compound & method & remark & result \\
\hline
CdTe(110) (F4̄3m) on a CaTiO₃(001) (Pnma) substrate & r2SCAN+rVV10 & - & work of separation 0.381 J/m²; shortest nearest-neighbour distance across the interface 2.25 Å; interface dipole (ID) 0.695 eV \\
K(100) (Im3̄m) on a GdTaO₄(001) (P2/c) substrate & r2SCAN+rVV10 & this method failed a lab check: work of separation & work of separation 0.417 J/m² \\
KNO₃(112̄0) (R3m) on a ZnTe(110) (F4̄3m) substrate & r2SCAN+rVV10 & - & work of separation 0.318 J/m²; shortest nearest-neighbour distance across the interface 2.20 Å; interface dipole (ID) -1.53 eV \\
In(101) (I4/mmm) on a SrMg(110) (Pm3̄m) substrate, lattice match 3 & r2SCAN+rVV10 & - & work of separation 1.41 J/m²; shortest nearest-neighbour distance across the interface 3.02 Å; contact potential difference Φ(In) − Φ(SrMg) 0.968 eV \\
Rb₂PtC₂(101̄0) (P3̄m1) on a ZnO(112̄0) (P6₃mc) substrate & r2SCAN+rVV10 & - & work of separation 0.707 J/m²; shortest nearest-neighbour distance across the interface 2.63 Å; interface dipole (ID) -2.90 eV \\
R-3m AgScO2(0001) on P-3m1 MgI2(0001) & r2SCAN+rVV10 & - & work of separation 0.612 J/m²; shortest nearest-neighbour distance across the interface 2.72 Å; interface dipole (ID) 0.635 eV \\
Cu(110) (Fm3̄m) on a Zr₂N₂S(101̄0) (P6₃/mmc) substrate & r2SCAN+rVV10 & this method failed a lab check: work of separation & work of separation 1.52 J/m² \\
P63/mmc Ti2InN(0001) on I-42d AgInSe2(103) & r2SCAN+rVV10 & this method failed a lab check: work of separation & work of separation 3.04 J/m² \\
CrN(100) (Fm3̄m) on a PtGeSe(100) (Pca2₁) substrate, lattice match 3 & r2SCAN+rVV10 & - & work of separation 1.48 J/m²; shortest nearest-neighbour distance across the interface 1.96 Å; interface dipole (ID) -0.902 eV \\
Sn(110) (I4₁/amd) on a LuPd(111) (Pm3̄m) substrate & r2SCAN+rVV10 & - & work of separation 2.33 J/m²; shortest nearest-neighbour distance across the interface 2.68 Å; contact potential difference Φ(Sn) − Φ(LuPd) 0.620 eV \\
Ni₂In₃(011̄1) (P3̄m1) on an YSi₂(001) (I4₁/amd) substrate & r2SCAN+rVV10 & - & work of separation 1.95 J/m²; shortest nearest-neighbour distance across the interface 2.21 Å; contact potential difference Φ(Ni₂In₃) − Φ(YSi₂) -0.261 eV \\
Sr₄As₂O(101) (I4/mmm) on an Al₂O₃(0001) (R3̄c) substrate & r2SCAN+rVV10 & - & work of separation 2.20 J/m²; shortest nearest-neighbour distance across the interface 1.76 Å; interface dipole (ID) -2.39 eV \\
RbLuS₂(0001) (R3̄m) on a Bi₂O₂S(021) (Pnnm) substrate & r2SCAN+rVV10 & - & work of separation 0.631 J/m²; shortest nearest-neighbour distance across the interface 2.91 Å; interface dipole (ID) -2.27 eV \\
R-3m Bi2Te3(0001) on P-3c1 Mg4Nb2O9(0001) & r2SCAN+rVV10 & - & work of separation 0.344 J/m²; shortest nearest-neighbour distance across the interface 3.15 Å; interface dipole (ID) -0.0792 eV \\
Mo(110) (Im3̄m) on an AgAlTe₂(110) (I4̄2d) substrate & r2SCAN+rVV10 & this method failed a lab check: work of separation & work of separation 1.91 J/m² \\
P-3m1 Ge2Sb2Te5(0001) on P4/nmm SrHBr(001) & r2SCAN+rVV10 & - & work of separation 0.196 J/m²; shortest nearest-neighbour distance across the interface 3.70 Å; interface dipole (ID) 0.129 eV \\
Pr₂O₂Te(103) (I4/mmm) on a BaSnO₃(110) (Pm3̄m) substrate & r2SCAN+rVV10 & - & work of separation 1.54 J/m²; shortest nearest-neighbour distance across the interface 2.11 Å; interface dipole (ID) -0.564 eV \\
ZrS₃(001) (P2₁/m) on a BaSnO₃(110) (Pm3̄m) substrate & r2SCAN+rVV10 & - & work of separation 0.335 J/m²; shortest nearest-neighbour distance across the interface 2.73 Å; interface dipole (ID) -0.135 eV \\
Pb(111) (Fm3̄m) on an Ac₂O₃(0001) (P3̄m1) substrate & r2SCAN+rVV10 & this method failed a lab check: work of separation & work of separation 0.542 J/m² \\
In(101) (I4/mmm) on a PrB₆(111) (Pm3̄m) substrate, lattice match 2 & r2SCAN+rVV10 & - & work of separation 0.928 J/m²; shortest nearest-neighbour distance across the interface 2.44 Å; contact potential difference Φ(In) − Φ(PrB₆) -0.0465 eV \\
ThNiSn(110) (F4̄3m) on a Sb₂Se₃(100) (Pnma) substrate & r2SCAN+rVV10 & - & work of separation 1.59 J/m²; shortest nearest-neighbour distance across the interface 2.45 Å; interface dipole (ID) -0.926 eV \\
Na₄OI₂(001) (I4/mmm) on a BaSnO₃(100) (Pm3̄m) substrate & r2SCAN+rVV10 & - & work of separation 0.403 J/m²; shortest nearest-neighbour distance across the interface 2.46 Å; interface dipole (ID) 0.108 eV \\
RbBr(110) (Fm3̄m) on a CaZrO₃(001) (Pnma) substrate & r2SCAN+rVV10 & - & work of separation 0.428 J/m²; shortest nearest-neighbour distance across the interface 2.75 Å; interface dipole (ID) -1.01 eV \\
NbP(103) (I4₁md) on a LiGa(111) (Fd3̄m) substrate, lattice match 2 & r2SCAN+rVV10 & - & work of separation 1.55 J/m²; shortest nearest-neighbour distance across the interface 2.36 Å; contact potential difference Φ(NbP) − Φ(LiGa) 1.87 eV \\
CuAlTe₂(110) (I4̄2d) on a Na₂Te(111) (Fm3̄m) substrate & r2SCAN+rVV10 & - & work of separation 0.329 J/m²; shortest nearest-neighbour distance across the interface 2.70 Å; interface dipole (ID) 1.60 eV \\
HfH₂(112) (I4/mmm) on a TiNb₃O₆(112̄0) (R3̄) substrate & r2SCAN+rVV10 & this method failed a lab check: work of separation & work of separation 1.34 J/m² \\
Pt(100) (Fm3̄m) on a Ta₃N₅(001) (Cmcm) substrate, lattice match 3 & r2SCAN+rVV10 & this method failed a lab check: work of separation & work of separation 2.53 J/m² \\
Ni₂Si(100) (Pnma) on a Ti₂AlN(0001) (P6₃/mmc) substrate & r2SCAN+rVV10 & - & work of separation 4.84 J/m²; shortest nearest-neighbour distance across the interface 2.28 Å; contact potential difference Φ(Ni₂Si) − Φ(Ti₂AlN) -0.311 eV \\
Co₂Si(101) (Pnma) on a RbLaS₂(101̄4) (R3̄m) substrate, lattice match 2 & r2SCAN+rVV10 & this method failed a lab check: work of separation & work of separation 1.27 J/m² \\
MgF₂(110) (P4₂/mnm) on an AlN(101̄0) (P6₃mc) substrate & r2SCAN+rVV10 & - & work of separation 1.59 J/m²; shortest nearest-neighbour distance across the interface 1.79 Å; interface dipole (ID) 0.248 eV \\
TaAs₂(201̄) (C2/m) on a FeF₂(110) (P4₂/mnm) substrate & r2SCAN+rVV10 & this method failed a lab check: work of separation & work of separation 1.09 J/m² \\
Mg₂SiO₄(100) (Pnma) on a ZrSiO₄(110) (I4₁/amd) substrate & r2SCAN+rVV10 & - & work of separation 0.706 J/m²; shortest nearest-neighbour distance across the interface 1.97 Å; interface dipole (ID) -0.137 eV \\